Calculated properties

Formula & Symmetry & Case & Theory & Remark & Substitutional energy [eV] \\
\hline
tetragonal Y₄ScSe₄ & I4/m & lanthanum-for-yttrium substitution, 1/16 substitution & PET-MAD-S 1.6 (machine-learned potential) & - & -0.05 \\
orthorhombic In₃GaP₃As & Amm2 & zinc-for-gallium substitution, 1/4 substitution & r2SCAN+D3(BJ)-ATM & - & 0.93 \\
Zr4AuSnC2 & P-6m2 & Pd substituting for Au, 1 in 4 & hybrid DFT (HSE06) & doubtful: it includes the strain energy of another functional's geometry & -0.26 \\
A15 Nb3Sn & Pm-3n & Ca substituting for Sn, 1 in 8 & hybrid DFT (HSE06) & - & 4.10 \\
orthorhombic In₅GaP₂Sb₄ & Pmm2 & cadmium-for-indium substitution (site 4 of 5), 1/10 substitution & r2SCAN+D3(BJ) & doubtful: it includes the strain energy of another functional's geometry & 0.58 \\
Ga6P2As3Sb & Pm & Si substituting for Ga (next to 1 As and 3 P), 1 in 12 & DFT (r2SCAN) & doubtful & 1.65 \\
BiNbO4 & P-1 & Ce substituting for Nb (site 2 of 2), 1 in 4 & DFT (r2SCAN) & - & 0.81 \\
monoclinic Zn₂Sn₂As₃Sb & C2 & mercury-for-zinc substitution, 1/8 substitution & DFT (PBEsol) & - & 0.59 \\
triclinic Ti₂NbMoSe₈ & P1 & bismuth-for-selenium substitution (site 1 of 4), 1/32 substitution & HSE06+D3(BJ) & doubtful: it includes the strain energy of another functional's geometry & 2.36 \\
hexagonal Ti₂Co₃Si & P6₃/mmc & zirconium-for-titanium substitution, 1/12 substitution & DFT (PBEsol) & - & 0.08 \\
tetragonal ordered Sr₀.₅Ca₁.₅Zn & P4mm & copper-for-zinc substitution (next to 4 Ca and 4 Sr), 1/8 substitution & OFR2 & doubtful: it includes the strain energy of another functional's geometry & 0.53 \\
orthorhombic Y₂FePt₃Si₄ & C222 & indium-for-silicon substitution (site 1 of 3), 1/12 substitution & PET-OMat-S (machine-learned potential) & - & 1.26 \\
Sr3SiCl2 & C2/m & S substituting for Cl, 1 in 10 & DFT (LDA) & doubtful: it includes the strain energy of another functional's geometry & -0.25 \\
hexagonal NaICl₂ & P6₃/mmc & selenium-for-iodine substitution, 1/8 substitution & DFT (PBEsol) & - & 1.45 \\
trigonal Pt₂Al₃ & P3̄m1 & hafnium-for-aluminum substitution (6-fold site), 1/18 substitution & optB88-vdW & doubtful: it includes the strain energy of another functional's geometry & 0.74 \\
rhombohedral In₂Ga₃AlN₆ & R3 & phosphorus-for-nitrogen substitution (site 4 of 4), 1/12 substitution & DFT (LDA) & doubtful: it includes the strain energy of another functional's geometry & 1.78 \\
LiInPb2O6 & R3 & Sn substituting for In, 1 in 4 & PET-OMat-S (machine-learned potential) & - & -1.03 \\
monoclinic V₅S₈ & C2/m & gold-for-vanadium substitution (site 1 of 3), 1/10 substitution & DFT (r2SCAN) & doubtful & 3.75 \\
rhombohedral HfZr₂N & R3̄m & carbon-for-nitrogen substitution, 1/7 substitution & DFT (r2SCAN) & - & 1.77 \\
trigonal CdZn₃Se₂Te₂ & P3m1 & indium-for-cadmium substitution, 1/4 substitution & mBEEF & doubtful: it includes the strain energy of another functional's geometry & 1.07 \\
rhombohedral V₂Mn₃CoSi₂ & R3m & nickel-for-cobalt substitution, 1/4 substitution & DFT (r2SCAN) & - & 0.48 \\
monoclinic Bi₃Sb₃Se₂Te₇ & Cm & sulfur-for-selenium substitution (next to 1 Bi and 2 Sb), 1/6 substitution & PET-OMAD-S+D3(BJ) (machine-learned potential) & - & -0.08 \\
delta-WN & - & magnesium-for-tungsten substitution, 1/18 substitution & MS1 & doubtful: it includes the strain energy of another functional's geometry & -3.48 \\
LaAg8Cu4 & C2/m & Au substituting for Ag (14-fold site), 1 in 16 & DFT (r2SCAN) & - & -0.46 \\